Calculated properties

Task: estimate the HSE06 on r²SCAN geometries result for an In atom (with a share of the trapped electrons; neighbours O at 2.08, 2.19, 2.27 and 2.47 Å; nearest metal In at 2.82 Å; 1.87 Å from the defect) at an O vacancy (charge 0; the missing O was bonded to 3 In and 1 Ga; nearest metals In at 1.9 Å, In at 2.0 Å, In at 2.5 Å, Ga at 2.5 Å and Ga at 2.9 Å) in amorphous-phase InGaZnO4 (remark: such values missed their lab check, which had only other elements; a learned potential made the glass).
Answer: ¹¹⁵In nuclear quadrupole coupling constant (C_Q) -330 MHz and quadrupole asymmetry parameter η 0.51